Relaxed structures from a DFT study of CH3CH(CH3)OH adsorbed on Mo(110) precovered with 2.3 (EtCp) per nm²

They can include metastable forms and reference structures, such as a clean host or a free molecule. Learned potentials proposed many of the starting structures, and made any amorphous part.

A slab (C31H44Mo100O), relaxed in rev-vdW-DF2 with the first 50 atoms held:
176
Lattice="13.6343 0 0 -4.5448 12.8545 0 0 0 27.5" pbc="T T F"
Mo 0 0 6
Mo 2.727 0 6
Mo 5.454 0 6
Mo 8.181 0 6
Mo 10.907 0 6
Mo -0.909 2.571 6
Mo 1.818 2.571 6
Mo 4.545 2.571 6
Mo 7.272 2.571 6
Mo 9.998 2.571 6
Mo -1.818 5.142 6
Mo 0.909 5.142 6
Mo 3.636 5.142 6
Mo 6.363 5.142 6
Mo 9.089 5.142 6
Mo -2.727 7.713 6
Mo 0 7.713 6
Mo 2.727 7.713 6
Mo 5.454 7.713 6
Mo 8.181 7.713 6
Mo -3.636 10.284 6
Mo -0.909 10.284 6
Mo 1.818 10.284 6
Mo 4.545 10.284 6
Mo 7.272 10.284 6
Mo 0.909 1.286 8.226
Mo 3.636 1.286 8.226
Mo 6.363 1.286 8.226
Mo 9.089 1.286 8.226
Mo 11.816 1.286 8.226
Mo 0 3.856 8.226
Mo 2.727 3.856 8.226
Mo 5.454 3.856 8.226
Mo 8.181 3.856 8.226
Mo 10.907 3.856 8.226
Mo -0.909 6.427 8.226
Mo 1.818 6.427 8.226
Mo 4.545 6.427 8.226
Mo 7.272 6.427 8.226
Mo 9.999 6.427 8.226
Mo -1.818 8.998 8.226
Mo 0.909 8.998 8.226
Mo 3.636 8.998 8.226
Mo 6.363 8.998 8.226
Mo 9.089 8.998 8.226
Mo -2.727 11.569 8.226
Mo 0 11.569 8.226
Mo 2.727 11.569 8.226
Mo 5.454 11.569 8.226
Mo 8.181 11.569 8.226
Mo 0.009 0.009 10.426
Mo 5.474 0.015 10.444
Mo 4.524 2.567 10.444
Mo 7.257 2.602 10.449
Mo 9.992 2.564 10.44
Mo 3.64 5.112 10.443
Mo -1.805 5.164 10.443
Mo 0.021 7.721 10.425
Mo 5.46 7.707 10.404
Mo -0.916 10.272 10.443
Mo 7.259 10.265 10.446
Mo 1.811 2.561 10.471
Mo 12.711 2.583 10.478
Mo 0.923 5.141 10.459
Mo 9.112 5.128 10.476
Mo 6.362 5.16 10.464
Mo -2.733 7.73 10.466
Mo 2.74 7.698 10.46
Mo 8.197 7.691 10.467
Mo 1.801 10.294 10.457
Mo 4.522 10.286 10.461
Mo 9.975 10.294 10.475
Mo -1.805 12.834 10.472
Mo 6.385 12.838 10.473
Mo 3.657 12.853 10.458
Mo 9.115 1.266 12.541
Mo 11.828 1.279 12.542
Mo 0.919 8.946 12.537
Mo -1.833 9.007 12.546
Mo -2.743 11.566 12.542
Mo 6.345 1.239 12.608
Mo 0.927 1.298 12.561
Mo 8.175 3.807 12.571
Mo -0.897 6.397 12.604
Mo 1.829 6.397 12.591
Mo 7.285 6.371 12.591
Mo 4.564 6.519 12.642
Mo 3.599 9.027 12.569
Mo 6.372 9.035 12.582
Mo 3.678 1.231 12.677
Mo 5.469 3.842 12.706
Mo 10.88 3.831 12.73
Mo -0.021 3.881 12.716
Mo 2.768 3.891 12.663
Mo 10.038 6.434 12.722
Mo 9.039 8.966 12.714
Mo -0.018 11.511 12.704
Mo 5.463 11.53 12.718
Mo 2.722 11.597 12.715
Mo 8.215 11.6 12.714
C 3.331 5.421 14.517
C 6.455 0.089 14.636
C 5.215 0.943 14.643
C 3.979 4.043 14.621
C -0.757 5.254 14.64
C 5.684 5.678 14.552
C -1.957 6.168 14.642
C 7.448 9.256 14.627
C 6.236 10.157 14.625
C 4.064 0.017 14.731
C -1.3 3.867 14.715
C 10.486 5.287 14.739
C 8.624 10.154 14.731
C 1.431 11.537 14.719
C 6.753 11.544 14.732
C 5.436 4.239 14.801
C 4.418 6.433 14.761
C 10.889 3.9 14.943
H 6.627 6.117 14.941
C -0.014 11.507 14.917
C 8.195 11.529 14.933
H 8.244 2.856 14.997
H 2.403 5.609 15.081
H 3.202 9.003 15.064
H 3.11 0.335 15.168
H -0.731 3.047 15.166
H 3.512 3.244 15.205
H 9.54 5.645 15.164
H -1.91 7.079 15.25
H 7.418 8.352 15.245
H 9.574 9.819 15.166
H 5.378 9.869 15.237
H 2.042 10.744 15.159
H 6.158 12.351 15.177
H 7.296 0.405 15.263
H 5.215 1.833 15.275
H 0.089 5.538 15.275
H 6.013 3.678 15.542
H -1.782 10.437 15.489
H 13.127 0.672 15.609
H -0.294 9.494 15.593
H -3.632 12.499 15.564
H 10.505 1.918 15.653
H 1.521 2.764 15.72
C -0.718 10.496 15.787
C 8.929 12.499 15.819
C 10.221 2.954 15.914
C 4.332 7.366 15.946
H 2.185 7.813 15.893
C 3.156 8.332 15.948
C 8.704 3.07 15.988
H 5.276 7.933 16.009
H 8.386 4.077 16.302
O 1.825 2.126 16.401
H 8.284 2.348 16.704
H 10.64 3.148 16.923
H 4.293 6.747 16.868
H 3.157 8.965 16.85
H 0.119 4.12 17.309
H 2.65 4.635 17.284
C -0.613 10.843 17.279
C 8.75 12.173 17.308
H 9.112 11.158 17.533
H -1.07 11.824 17.484
H 0.44 10.888 17.599
H 7.689 12.223 17.6
C 1.725 2.714 17.712
H 3.803 3.351 17.729
H -0.437 2.493 17.79
H 0.225 0.026 17.933
C 2.807 3.764 17.941
H -1.127 10.091 17.897
C 0.327 3.262 17.971
H 1.909 1.861 18.389
H 0.23 3.61 19.011
H 2.789 4.117 18.984

A slab (C31H44Mo100O), relaxed in rev-vdW-DF2 with the first 50 atoms held:
176
Lattice="13.6343 0 0 -4.5448 12.8545 0 0 0 27.5" pbc="T T F"
Mo 0 0 6
Mo 2.727 0 6
Mo 5.454 0 6
Mo 8.181 0 6
Mo 10.907 0 6
Mo -0.909 2.571 6
Mo 1.818 2.571 6
Mo 4.545 2.571 6
Mo 7.272 2.571 6
Mo 9.998 2.571 6
Mo -1.818 5.142 6
Mo 0.909 5.142 6
Mo 3.636 5.142 6
Mo 6.363 5.142 6
Mo 9.089 5.142 6
Mo -2.727 7.713 6
Mo 0 7.713 6
Mo 2.727 7.713 6
Mo 5.454 7.713 6
Mo 8.181 7.713 6
Mo -3.636 10.284 6
Mo -0.909 10.284 6
Mo 1.818 10.284 6
Mo 4.545 10.284 6
Mo 7.272 10.284 6
Mo 0.909 1.286 8.226
Mo 3.636 1.286 8.226
Mo 6.363 1.286 8.226
Mo 9.089 1.286 8.226
Mo 11.816 1.286 8.226
Mo 0 3.856 8.226
Mo 2.727 3.856 8.226
Mo 5.454 3.856 8.226
Mo 8.181 3.856 8.226
Mo 10.907 3.856 8.226
Mo -0.909 6.427 8.226
Mo 1.818 6.427 8.226
Mo 4.545 6.427 8.226
Mo 7.272 6.427 8.226
Mo 9.999 6.427 8.226
Mo -1.818 8.998 8.226
Mo 0.909 8.998 8.226
Mo 3.636 8.998 8.226
Mo 6.363 8.998 8.226
Mo 9.089 8.998 8.226
Mo -2.727 11.569 8.226
Mo 0 11.569 8.226
Mo 2.727 11.569 8.226
Mo 5.454 11.569 8.226
Mo 8.181 11.569 8.226
Mo 0.008 0.01 10.425
Mo 5.475 0.015 10.444
Mo 4.524 2.568 10.448
Mo 9.991 2.564 10.441
Mo 3.639 5.112 10.444
Mo -1.806 5.164 10.443
Mo 0.022 7.722 10.423
Mo 5.461 7.706 10.406
Mo -0.915 10.272 10.441
Mo 7.259 10.264 10.447
Mo 8.202 -0.001 10.459
Mo 1.811 2.561 10.469
Mo 7.254 2.603 10.453
Mo 12.711 2.584 10.476
Mo 0.924 5.142 10.458
Mo 9.111 5.128 10.478
Mo 6.361 5.159 10.464
Mo -2.733 7.73 10.465
Mo 2.741 7.699 10.459
Mo 8.197 7.691 10.468
Mo 1.803 10.294 10.456
Mo 4.524 10.286 10.462
Mo 9.975 10.294 10.472
Mo -1.803 12.834 10.47
Mo 6.384 12.839 10.473
Mo 9.116 1.266 12.542
Mo 11.826 1.283 12.541
Mo 0.922 8.944 12.535
Mo -1.833 9.007 12.544
Mo -2.74 11.566 12.537
Mo 6.342 1.237 12.612
Mo 0.928 1.299 12.554
Mo 8.175 3.808 12.573
Mo -0.896 6.399 12.601
Mo 1.829 6.398 12.592
Mo 7.285 6.373 12.59
Mo 4.561 6.513 12.639
Mo 3.6 9.029 12.567
Mo 6.377 9.037 12.587
Mo 3.677 1.228 12.678
Mo 5.469 3.848 12.72
Mo 10.884 3.832 12.73
Mo -0.021 3.883 12.712
Mo 2.767 3.894 12.665
Mo 10.041 6.434 12.722
Mo 9.043 8.972 12.711
Mo -0.015 11.506 12.702
Mo 5.467 11.531 12.721
Mo 2.726 11.596 12.714
Mo 8.216 11.609 12.712
C 3.305 5.418 14.533
C 5.665 5.636 14.544
C 6.453 0.085 14.638
C 5.205 0.929 14.646
C -0.757 5.271 14.641
C -1.965 6.174 14.634
C 7.486 9.271 14.627
C 6.263 10.158 14.633
C -1.284 3.882 14.727
C 3.93 4.035 14.655
C 10.483 5.284 14.739
C 8.65 10.186 14.727
C 1.441 11.529 14.717
C 6.763 11.552 14.736
C -0.481 12.844 14.729
C 5.393 4.207 14.822
C 4.41 6.416 14.753
C 10.904 3.903 14.948
H 6.62 6.063 14.913
C -0.003 11.482 14.914
C 8.207 11.558 14.93
H 8.259 2.859 14.981
H 2.382 5.62 15.1
H 3.249 9.012 15.069
H 3.098 0.286 15.153
H -0.696 3.077 15.183
H 3.432 3.254 15.241
H 9.537 5.633 15.17
H -1.924 7.089 15.236
H 7.473 8.358 15.231
H 9.61 9.865 15.15
H 2.06 10.739 15.152
H 6.158 12.354 15.177
H 7.29 0.407 15.267
H 5.2 1.816 15.282
H 0.088 5.562 15.274
H 5.411 9.861 15.251
H -0.283 9.454 15.543
H -1.766 10.406 15.491
H -3.635 12.572 15.523
H 13.09 0.708 15.599
H 10.519 1.915 15.644
H 5.98 3.644 15.552
C -0.697 10.453 15.772
C 8.932 12.548 15.806
C 10.231 2.949 15.908
C 4.363 7.357 15.934
H 2.224 7.845 15.922
C 8.714 3.069 15.976
H 5.317 7.907 15.971
C 3.205 8.345 15.956
H 8.399 4.073 16.297
H 8.291 2.337 16.682
H 9.786 8.172 16.695
H 10.645 3.139 16.921
H 4.324 6.743 16.862
H 3.238 8.982 16.855
O 7.8 6.493 17.017
H 6.871 6.317 17.251
C -0.562 10.751 17.273
C 8.796 12.225 17.301
H 10.38 6.665 17.439
H 7.528 9.165 17.49
H 9.234 11.242 17.531
H -1.008 11.726 17.522
C 9.812 7.587 17.628
H 0.497 10.778 17.573
H 7.738 12.202 17.605
H 0.222 0.125 17.915
H -1.068 9.98 17.874
C 8.398 7.267 18.081
H 10.339 8.173 18.396
C 7.575 8.515 18.376
H 6.546 8.249 18.667
H 8.445 6.637 18.992
H 8.021 9.085 19.205

A slab (C31H44Mo100O), relaxed in rev-vdW-DF2 with the first 50 atoms held:
176
Lattice="13.6343 0 0 -4.5448 12.8545 0 0 0 27.5" pbc="T T F"
Mo 0 0 6
Mo 2.727 0 6
Mo 5.454 0 6
Mo 8.181 0 6
Mo 10.907 0 6
Mo -0.909 2.571 6
Mo 1.818 2.571 6
Mo 4.545 2.571 6
Mo 7.272 2.571 6
Mo 9.998 2.571 6
Mo -1.818 5.142 6
Mo 0.909 5.142 6
Mo 3.636 5.142 6
Mo 6.363 5.142 6
Mo 9.089 5.142 6
Mo -2.727 7.713 6
Mo 0 7.713 6
Mo 2.727 7.713 6
Mo 5.454 7.713 6
Mo 8.181 7.713 6
Mo -3.636 10.284 6
Mo -0.909 10.284 6
Mo 1.818 10.284 6
Mo 4.545 10.284 6
Mo 7.272 10.284 6
Mo 0.909 1.286 8.226
Mo 3.636 1.286 8.226
Mo 6.363 1.286 8.226
Mo 9.089 1.286 8.226
Mo 11.816 1.286 8.226
Mo 0 3.856 8.226
Mo 2.727 3.856 8.226
Mo 5.454 3.856 8.226
Mo 8.181 3.856 8.226
Mo 10.907 3.856 8.226
Mo -0.909 6.427 8.226
Mo 1.818 6.427 8.226
Mo 4.545 6.427 8.226
Mo 7.272 6.427 8.226
Mo 9.999 6.427 8.226
Mo -1.818 8.998 8.226
Mo 0.909 8.998 8.226
Mo 3.636 8.998 8.226
Mo 6.363 8.998 8.226
Mo 9.089 8.998 8.226
Mo -2.727 11.569 8.226
Mo 0 11.569 8.226
Mo 2.727 11.569 8.226
Mo 5.454 11.569 8.226
Mo 8.181 11.569 8.226
Mo 2.727 0.02 10.439
Mo 5.459 0.014 10.436
Mo -0.89 2.571 10.45
Mo 4.558 2.575 10.396
Mo 10.003 2.558 10.421
Mo 3.639 5.127 10.447
Mo 6.348 5.137 10.444
Mo 9.071 5.133 10.448
Mo 11.803 5.13 10.45
Mo 0.007 7.724 10.434
Mo 8.204 7.719 10.442
Mo 4.534 10.27 10.447
Mo 10.921 0.009 10.454
Mo 1.806 2.596 10.46
Mo 7.287 2.555 10.465
Mo 0.889 5.163 10.463
Mo -2.71 7.708 10.468
Mo 2.756 7.698 10.481
Mo 5.476 7.697 10.48
Mo -0.941 10.307 10.482
Mo 1.793 10.291 10.465
Mo 7.24 10.29 10.474
Mo 9.962 10.301 10.46
Mo 3.646 12.84 10.454
Mo -4.527 12.851 10.487
Mo 2.685 3.907 12.543
Mo -1.82 9.022 12.55
Mo 9.098 9.009 12.54
Mo 11.791 1.218 12.606
Mo 3.649 1.305 12.55
Mo 6.367 1.268 12.564
Mo 8.178 3.824 12.577
Mo 5.476 3.881 12.589
Mo 10.918 3.9 12.58
Mo 1.844 6.426 12.584
Mo 6.329 8.927 12.588
Mo 0.894 8.998 12.562
Mo 3.593 8.993 12.568
Mo 2.651 11.567 12.57
Mo 0.958 1.31 12.688
Mo 9.114 1.29 12.672
Mo -0.048 3.856 12.711
Mo 7.335 6.438 12.66
Mo 10.042 6.409 12.688
Mo -0.88 6.476 12.718
Mo 5.375 11.515 12.694
Mo -0.012 11.617 12.709
Mo 8.088 11.564 12.701
Mo 4.507 6.38 12.83
Mo -2.758 11.576 12.764
C 6.848 4.861 14.488
C 11.785 0.063 14.63
C 3.9 0.226 14.615
C 10.572 0.962 14.597
C 2.697 1.118 14.621
C 12.012 4.16 14.627
C 5.327 4.932 14.614
C 10.758 5.001 14.632
C 9.399 0.061 14.703
C 1.519 0.224 14.739
C -0.489 5.111 14.749
C 11.214 6.409 14.73
C 6.208 7.115 14.685
C 6.718 11.526 14.722
C -1.153 11.693 14.738
C 7.363 6.213 14.787
H 7.388 3.997 14.923
C 4.952 6.341 14.93
C -0.979 6.464 14.944
C 5.277 11.548 14.935
C -2.597 11.7 14.966
H 8.44 0.427 15.077
H 4.785 4.141 15.148
H 6.279 8.139 15.087
H 0.607 0.586 15.219
H 4.786 0.553 15.162
H 10.59 1.86 15.226
H 2.73 2.044 15.207
H 12.024 3.253 15.241
H 9.915 4.662 15.247
H 0.468 4.806 15.182
H 10.587 7.202 15.158
H 4.46 9.575 15.237
H 7.304 10.716 15.169
H -0.548 10.893 15.185
H 12.569 0.356 15.335
H 2.329 5.659 15.438
H 8.224 6.404 15.431
H 2.51 11.227 15.365
H -0.714 8.503 15.531
H 0.757 7.542 15.604
H -2.95 9.72 15.703
C -0.325 7.508 15.815
C 4.543 10.533 15.785
H 9.289 10.789 15.813
C -3.252 10.756 15.943
H 3.722 7.707 16.031
O 6.581 1.608 16.083
C 4.101 6.677 16.138
C 3.149 10.963 16.232
H 6.715 0.693 16.395
C 2.928 5.729 16.363
H 3.265 4.711 16.617
H 5.158 10.319 16.682
H 6.24 3.447 16.839
H 2.64 10.144 16.765
H 3.205 11.826 16.918
H 4.75 6.673 17.04
H 2.281 6.081 17.18
C 6.486 2.454 17.25
H 8.618 2.845 17.264
C -0.576 7.259 17.309
C -2.888 11.084 17.399
H -1.653 7.285 17.537
H 4.406 1.941 17.592
H -0.192 6.274 17.615
H -1.801 11.017 17.557
H -3.203 12.106 17.661
H -0.08 8.027 17.925
C 7.83 2.526 17.963
H -3.377 10.387 18.097
C 5.35 1.992 18.154
H 8.108 1.54 18.369
H 5.564 0.99 18.563
H 7.796 3.24 18.8
H 5.217 2.68 19.002

A slab (C31H44Mo100O), relaxed in rev-vdW-DF2 with the first 50 atoms held:
176
Lattice="13.6343 0 0 -4.5448 12.8545 0 0 0 27.5" pbc="T T F"
Mo 0 0 6
Mo 2.727 0 6
Mo 5.454 0 6
Mo 8.181 0 6
Mo 10.907 0 6
Mo -0.909 2.571 6
Mo 1.818 2.571 6
Mo 4.545 2.571 6
Mo 7.272 2.571 6
Mo 9.998 2.571 6
Mo -1.818 5.142 6
Mo 0.909 5.142 6
Mo 3.636 5.142 6
Mo 6.363 5.142 6
Mo 9.089 5.142 6
Mo -2.727 7.713 6
Mo 0 7.713 6
Mo 2.727 7.713 6
Mo 5.454 7.713 6
Mo 8.181 7.713 6
Mo -3.636 10.284 6
Mo -0.909 10.284 6
Mo 1.818 10.284 6
Mo 4.545 10.284 6
Mo 7.272 10.284 6
Mo 0.909 1.286 8.226
Mo 3.636 1.286 8.226
Mo 6.363 1.286 8.226
Mo 9.089 1.286 8.226
Mo 11.816 1.286 8.226
Mo 0 3.856 8.226
Mo 2.727 3.856 8.226
Mo 5.454 3.856 8.226
Mo 8.181 3.856 8.226
Mo 10.907 3.856 8.226
Mo -0.909 6.427 8.226
Mo 1.818 6.427 8.226
Mo 4.545 6.427 8.226
Mo 7.272 6.427 8.226
Mo 9.999 6.427 8.226
Mo -1.818 8.998 8.226
Mo 0.909 8.998 8.226
Mo 3.636 8.998 8.226
Mo 6.363 8.998 8.226
Mo 9.089 8.998 8.226
Mo -2.727 11.569 8.226
Mo 0 11.569 8.226
Mo 2.727 11.569 8.226
Mo 5.454 11.569 8.226
Mo 8.181 11.569 8.226
Mo 0.009 0.007 10.424
Mo 5.474 0.016 10.443
Mo 4.524 2.568 10.448
Mo 9.991 2.565 10.439
Mo 3.64 5.112 10.444
Mo -1.804 5.163 10.443
Mo 0.02 7.722 10.424
Mo 5.46 7.707 10.407
Mo -0.917 10.271 10.442
Mo 7.258 10.265 10.448
Mo 8.2 0.002 10.456
Mo 1.812 2.559 10.467
Mo 7.254 2.605 10.452
Mo 12.713 2.582 10.473
Mo 0.925 5.142 10.456
Mo 9.112 5.129 10.48
Mo 6.362 5.161 10.466
Mo 2.74 7.699 10.46
Mo 8.195 7.693 10.475
Mo 10.899 7.728 10.47
Mo 1.801 10.294 10.456
Mo 4.521 10.287 10.459
Mo 9.974 10.292 10.475
Mo -1.803 12.833 10.47
Mo 6.384 12.84 10.469
Mo 9.112 1.271 12.538
Mo 11.827 1.281 12.535
Mo 0.917 8.944 12.535
Mo -1.839 9.003 12.55
Mo -2.741 11.562 12.539
Mo 6.341 1.241 12.611
Mo 0.93 1.295 12.552
Mo 8.174 3.813 12.573
Mo -0.899 6.396 12.605
Mo 1.829 6.399 12.59
Mo 7.285 6.375 12.599
Mo 4.563 6.512 12.643
Mo 3.599 9.027 12.566
Mo 6.369 9.045 12.588
Mo 3.677 1.227 12.679
Mo 5.468 3.849 12.723
Mo 10.892 3.825 12.723
Mo -0.013 3.881 12.704
Mo 2.769 3.893 12.662
Mo 10.04 6.429 12.733
Mo 9.037 8.969 12.726
Mo -0.017 11.505 12.703
Mo 5.459 11.539 12.711
Mo 2.722 11.6 12.711
Mo 8.219 11.606 12.71
C 3.303 5.424 14.527
C 6.455 0.091 14.636
C 5.206 0.933 14.645
C -0.738 5.245 14.639
C 5.662 5.644 14.566
C -1.955 6.136 14.635
C 7.418 9.309 14.626
C 6.218 10.226 14.619
C -1.251 3.85 14.72
C 3.926 4.04 14.652
C 10.504 5.228 14.722
C 8.607 10.192 14.736
C 1.445 11.534 14.713
C 6.755 11.606 14.727
C -0.479 12.846 14.729
C 5.388 4.214 14.826
C 4.406 6.42 14.759
C 10.938 3.853 14.936
C 0.002 11.484 14.914
C 8.196 11.575 14.931
H 8.278 2.859 14.996
H 6.605 6.066 14.967
H 3.233 9.017 15.035
H 2.376 5.627 15.088
H 3.101 0.286 15.156
H -0.653 3.049 15.172
H 3.427 3.259 15.238
H 9.559 5.545 15.17
H 5.361 9.946 15.238
H 9.56 9.85 15.161
H 2.066 10.746 15.151
H 6.167 12.422 15.164
H 7.292 0.414 15.263
H 5.2 1.819 15.281
H 0.105 5.541 15.27
H -1.926 7.04 15.254
H 7.341 8.416 15.25
H 13.15 0.73 15.542
H -1.756 10.417 15.521
H -3.616 12.534 15.524
H 10.53 1.865 15.629
H 5.971 3.649 15.557
H -0.276 9.458 15.551
C -0.682 10.46 15.785
C 8.946 12.562 15.789
C 10.264 2.903 15.899
C 4.345 7.373 15.929
H 2.205 7.855 15.89
C 3.184 8.358 15.928
C 8.749 3.048 15.988
H 8.81 7.351 15.962
H 5.299 7.925 15.972
H 8.453 4.053 16.323
H 8.322 2.315 16.691
O 8.427 6.79 16.667
H 3.206 9.004 16.821
H 10.693 3.082 16.907
H 4.307 6.77 16.861
H 10.287 8.723 17.217
C -0.517 10.763 17.281
C 8.774 12.301 17.293
H -0.958 11.739 17.536
H 7.776 9.313 17.556
H 0.548 10.793 17.559
H 9.18 11.318 17.572
H 7.71 12.32 17.578
H 10.872 7.108 17.713
H 0.21 0.211 17.886
C 8.731 7.398 17.94
H -1.008 9.995 17.897
C 10.164 7.913 17.958
H 6.691 8.07 18.234
C 7.71 8.481 18.275
H 8.631 6.571 18.664
H 10.425 8.324 18.945
H 7.884 8.885 19.284

A slab (C31H44Mo100O), relaxed in rev-vdW-DF2 with the first 50 atoms held:
176
Lattice="13.6343 0 0 -4.5448 12.8545 0 0 0 27.5" pbc="T T F"
Mo 0 0 6
Mo 2.727 0 6
Mo 5.454 0 6
Mo 8.181 0 6
Mo 10.907 0 6
Mo -0.909 2.571 6
Mo 1.818 2.571 6
Mo 4.545 2.571 6
Mo 7.272 2.571 6
Mo 9.998 2.571 6
Mo -1.818 5.142 6
Mo 0.909 5.142 6
Mo 3.636 5.142 6
Mo 6.363 5.142 6
Mo 9.089 5.142 6
Mo -2.727 7.713 6
Mo 0 7.713 6
Mo 2.727 7.713 6
Mo 5.454 7.713 6
Mo 8.181 7.713 6
Mo -3.636 10.284 6
Mo -0.909 10.284 6
Mo 1.818 10.284 6
Mo 4.545 10.284 6
Mo 7.272 10.284 6
Mo 0.909 1.286 8.226
Mo 3.636 1.286 8.226
Mo 6.363 1.286 8.226
Mo 9.089 1.286 8.226
Mo 11.816 1.286 8.226
Mo 0 3.856 8.226
Mo 2.727 3.856 8.226
Mo 5.454 3.856 8.226
Mo 8.181 3.856 8.226
Mo 10.907 3.856 8.226
Mo -0.909 6.427 8.226
Mo 1.818 6.427 8.226
Mo 4.545 6.427 8.226
Mo 7.272 6.427 8.226
Mo 9.999 6.427 8.226
Mo -1.818 8.998 8.226
Mo 0.909 8.998 8.226
Mo 3.636 8.998 8.226
Mo 6.363 8.998 8.226
Mo 9.089 8.998 8.226
Mo -2.727 11.569 8.226
Mo 0 11.569 8.226
Mo 2.727 11.569 8.226
Mo 5.454 11.569 8.226
Mo 8.181 11.569 8.226
Mo 2.735 0.012 10.443
Mo 10.926 0.005 10.425
Mo 4.54 2.561 10.441
Mo 12.699 2.572 10.436
Mo 0.906 5.174 10.428
Mo 6.372 5.159 10.443
Mo 8.174 7.713 10.391
Mo 1.814 10.249 10.441
Mo 4.506 10.287 10.445
Mo 7.254 10.278 10.446
Mo 9.99 10.274 10.437
Mo 1.808 2.579 10.465
Mo 7.257 2.579 10.472
Mo 9.977 2.566 10.461
Mo -1.81 5.134 10.466
Mo 3.645 5.129 10.47
Mo 9.108 5.13 10.48
Mo -0.033 7.729 10.485
Mo 2.722 7.711 10.472
Mo 5.447 7.721 10.454
Mo 10.897 7.698 10.453
Mo -0.913 10.288 10.484
Mo -4.525 12.85 10.466
Mo 0.941 12.834 10.483
Mo 3.649 12.845 10.473
Mo 1.841 6.429 12.535
Mo 0.914 1.315 12.584
Mo 3.626 1.298 12.559
Mo 6.348 1.27 12.571
Mo 9.028 1.28 12.597
Mo 11.882 1.358 12.599
Mo 0.043 3.904 12.632
Mo 2.711 3.868 12.571
Mo -0.992 6.4 12.616
Mo 7.232 6.426 12.592
Mo 9.991 6.432 12.551
Mo 6.329 9.014 12.555
Mo 9.087 9.02 12.572
Mo 0.043 11.57 12.561
Mo 5.548 11.642 12.606
Mo 5.422 3.825 12.712
Mo 8.147 3.902 12.724
Mo 4.575 6.438 12.704
Mo -1.9 9.005 12.709
Mo 0.857 8.974 12.687
Mo 3.67 9.069 12.658
Mo -2.709 11.622 12.738
Mo 8.221 11.567 12.678
Mo 10.833 3.806 12.807
Mo 2.684 11.541 12.81
C -0.459 2.373 14.536
C 5.104 10.185 14.541
C 4.575 12.474 14.549
C 11.654 2.443 14.629
C -1.103 4.634 14.582
C 7.357 5.304 14.628
C 6.117 6.17 14.633
C 10.169 9.252 14.623
C 8.917 10.091 14.625
C 6.878 3.899 14.735
C 4.969 5.232 14.732
C -2.326 10.21 14.731
C 3.595 10.323 14.659
C 5.687 11.528 14.744
C 9.363 11.502 14.735
C 0.056 3.739 14.761
H 9.217 0.664 14.915
C 5.436 3.869 14.931
C 11.273 3.87 14.885
H -1.066 5.679 14.944
C -2.827 11.563 14.946
C 3.28 11.776 14.863
H 0.079 1.555 15.039
O 0.799 8.765 14.971
H 5.604 9.335 15.034
H 0.744 6.761 15.147
H 11.118 1.69 15.223
H 7.493 3.103 15.172
H 4.006 5.531 15.161
H 8.201 5.629 15.243
H 10.171 8.344 15.237
H 8.069 9.747 15.228
H -1.371 9.915 15.177
H 8.736 12.27 15.203
H 6.131 7.062 15.269
H 3.061 9.606 15.285
H 0.914 3.958 15.403
H 6.56 11.714 15.373
H 5.025 1.843 15.504
H 1.01 9.583 15.465
H 3.633 2.916 15.579
H 0.63 11.47 15.642
H -1.117 12.677 15.606
H 1.918 0.704 15.701
C 4.717 2.864 15.795
H 3.002 7.491 15.838
H 6.879 0.516 15.909
C 0.84 7.604 15.858
C -2.18 12.564 15.871
H 9.515 3.717 16.113
C 10.48 4.251 16.113
H 10.24 5.329 16.055
C 2.572 12.307 16.096
H -1.293 7.689 16.234
C 1.304 11.578 16.514
C 2.179 7.497 16.569
C -0.351 7.644 16.8
H 1.54 10.587 16.939
H 3.287 12.297 16.947
H 2.217 6.557 17.142
C 4.97 3.084 17.293
H 2.333 8.327 17.279
H 0.755 12.126 17.294
C -2.327 12.17 17.348
C 11.229 3.959 17.422
H -0.367 6.744 17.433
H 11.438 2.883 17.522
H 6.041 2.989 17.529
H -1.44 4.487 17.451
H -0.299 8.525 17.462
H -1.854 11.196 17.545
H 4.647 4.09 17.604
H -3.389 12.088 17.63
H 4.42 2.347 17.899
H 2.687 0.063 18.007
H 10.639 4.274 18.296
